First-principles data

| crystal | space group | functional | u_rms of Ca along c at 298 K [Å] | r.m.s. amplitude of thermal vibration of Ca transverse to the c-axis at T = 298 K [Å] | u_rms of Ni along c at 298 K [Å] | r.m.s. amplitude of thermal vibration of Ni transverse to the c-axis at T = 298 K [Å] | u_rms of Ti along c at 298 K [Å] | r.m.s. amplitude of thermal vibration of Ti transverse to the c-axis at T = 298 K [Å] |
|---|---|---|---|---|---|---|---|---|
| Ca2NiTiO6 | R-3 | r2SCAN+U | 0.101 | 0.082 | 0.049 | 0.048 | 0.061 | 0.061 |